PBE0-D3(BJ)//ωB97X-D3(BJ) predicts that Br⁻ formation from gaseous RuBr3 by electron-induced ion-pair dissociation, leaving RuBr2⁺ (remark: not checked against measurements; a ground state's spin is unsure) has an E_th (thermochemical, 0 K) of 8.03 eV.
ωB97X-D3(BJ) gives gaseous Zr(OiPr)4 (name: tetraisopropoxozirconium) a ZPE of 10.709 eV.
HSE06-D3(BJ)//r2SCAN+rVV10 predicts that the reaction O-H* + MoF6 → O-MoF5* + HF on 4H-SiC(0001), with one OH on each top Si atom (0.98 nm² cell) (remark: not checked against measurements; on the hexagonally stacked one of this polytype's two terraces) has an energy of the adsorbed products relative to the separated reactants of -0.48 eV, a ΔE_rxn (separated reactants → separated products) of -0.10 eV and a desorption energy E_des of the gas-phase product of 0.38 eV.
r2SCAN-D4//ωB97X-D3(BJ) gives the gas-phase dissociative electron attachment e⁻ + c-C4HF7 → c-C4F7⁻ + H (parent molecule: heptafluorocyclobutane) (remark: not checked against measurements) an E_th (thermochemical, 0 K) of 0.99 eV.
r2SCAN+rVV10 gives the (0001) face of ruthenium a work function Φ of 5.15 eV.
B2GP-PLYP-D3(BJ)//ωB97X-D3(BJ) gives the gas-phase ion-pair formation e⁻ + Si(SiMe3)F2 → SiF2⁻ + SiMe3⁺ + e⁻ (remark: not checked against measurements) an E_th (thermochemical, 0 K) of 7.33 eV.
LDA on r2SCAN+rVV10 geometries predicts that a slab model of the monoclinic Hf0.5Zr0.5O2 (-101) surface (P21/c, free-standing, 8 cation layers) (alternating Hf/Zr layers, coverage of 1 HF per 35 Å² surface cell on each side) (remark: not checked against measurements) has a surface energy per unit area (mean of both faces, relative to the crystal and free HF at 0 K) of 0.49 J/m2, a total energy referenced to the bulk monoclinic (P21/c) crystal and isolated HF molecules at T = 0 K of 133.5 meV per cation and a [E(slab + n HF) − E(bare slab) − n E(HF)]/n of -2.383 eV.
rev-vdW-DF2 gives AlCl4 adsorbed on Al/Ni-terminated NiAl(110) a q_Bader(ads) of -0.88 e, a Δφ on adsorption at 0.94 nm² per adsorbate of 0.86 eV and a highest unscaled harmonic adsorbate frequency ω_max of 557 cm^-1.
rev-vdW-DF2 gives SiI3 adsorbed on Si-terminated IrSi(011) (axes b < a < c) (remark: this method missed its lab check; some starts fell apart, so it may be short-lived) a formation energy (gas-phase references: HI, SiH4, H2) of -4.09 eV.
LAK on r2SCAN geometries predicts that an O atom (bonded to 1 In, 1 Ga and 2 Zn at 1.97 to 2.12 Å) in a-In–Ga–Zn–O with cation ratio In:Ga:Zn = 2:1:2 (no defects, quench #4) (remark: such values missed their lab check; a learned potential made the glass) has a ¹⁷O quadrupole coupling C_Q (eQV_zz/h) of 2.08 MHz.
HSE06 hybrid DFT predicts that vacancy-compensated Li-doped wurtzite Zn0.67Mg0.33O (Li on 8.33% of cation sites, vacancies on 4.17% of O sites) (fully relaxed, single Zn28Mg16Li4O46 SQS) (remark: the same calculation in r2SCAN+rVV10 missed its lab check) has an ion-clamped dielectric constant perpendicular to c of 3.19 and a high-frequency dielectric constant parallel to the c axis of 3.25.
r2SCAN on r2SCAN+rVV10 geometries predicts that one Cl2 molecule in OSG (SiCOH) with two methyl groups per three Si atoms (modeled as Si27C18O45H54) (most stable location in one simulation box, center-to-nearest-atom distance in undisturbed glass: 2.81 Å, shortest contact: Cl···O 2.67 Å) (remark: not checked against measurements; the glass is a bond-switching model; for the intact gas, which may also react with the glass) has an E_sol (vs. free gas, < 0 if bound) of -0.14 eV.